First-principles data

formula	space group	theory	remark	highest zone-center phonon frequency [cm-1]
HfPdCuSn	F-43m, #216	HSE06 hybrid DFT	without LO-TO splitting	148